When V_Si on Si-terminated C11b MoSi2(112) (lowest-energy displacement pattern found for the top atoms in the termination's own unit cell) is calculated with PBEsol + transition-state theory with r2SCAN vibrations (remark: the same calculation in r2SCAN missed its lab check on pure metals' adatoms; may depend on the cell's size; this form of the face wouldn't be stable in equilibrium; may not be converged with the cell's size), the log10 of the mass-transfer surface diffusivity δs·Ds in cm^3/s across [11-1] at 100 °C, stoichiometric composition is -24.6, the log10 of the mass-transfer surface diffusivity δs·Ds in cm^3/s across [11-1] at 300 °C, stoichiometric composition is -19.5 and the log10 of the mass-transfer surface diffusivity δs·Ds in cm^3/s across [11-1] at 400 °C, stoichiometric composition is -18.1.